First-principles data

crystal	symmetry	case	method	result
monoclinic O4SbSc (11-1)	#14	atoms: as cut	r²SCAN+rVV10	semilocal ionisation energy 8.12 eV; semilocal electron affinity 5.10 eV
tetragonal mercury cadmium zinc selenide HgCd2ZnSe4	#121	-	HSE	volume 27.5 Å³ per atom
tetragonal F5NaOY2	#119	-	r²SCAN	formation energy -4.04 eV per atom
orthorhombic beryllium titanium oxide Be2Ti3O8	#64	-	r²SCAN	shear modulus 103 GPa; Young's modulus 261 GPa
Sc2Ir3Bi	P4/nmm	-	r²SCAN	bulk modulus 51 GPa
double perovskite Ca2O6OsSc	-	-	r²SCAN	volume 11.9 Å³ per atom
cubic bismuth gallium oxide BiGaO3	#206	-	r²SCAN	shear modulus 53 GPa; Young's modulus 139 GPa
monoclinic bismuth gold gallium oxide Bi12AuGa11O48	#12	-	HSE	formation energy -1.08 eV per atom
Rb6K2Na3InAl4F24	Cm	-	r²SCAN	volume 14.6 Å³ per atom
SrAg2V4O12	P4/nbm	-	r²SCAN	bulk modulus 60 GPa
tetragonal BaCa3Ge10H6La6Mg6Sc4	#99	-	r²SCAN	net magnetic moment 0.00 μB per atom
tetragonal tantalum cobalt gallium arsenide Ta2Co2GaAs	#122	-	HSE	theoretical band gap 1.37 eV